When the second transition state in the aqueous oxidation of the Ge-Sn bond of GeH2(OH)-SnH3 (a cluster model of GeSn) by H2O2 (3 further explicit waters, etchant at 1 mol/L, multistep oxidation; at this point: Sn-O forms, Ge-Sn breaks and O-O breaks) is calculated with ωB97M-V/SMD//B3LYP-D4, the Ge-Sn Wiberg bond order (bond to the leaving group) is 0.76, the intrinsic atomic orbital charge on the central Ge is 0.69 e and the intrinsic atomic orbital charge on the leaving Sn is 0.53 e.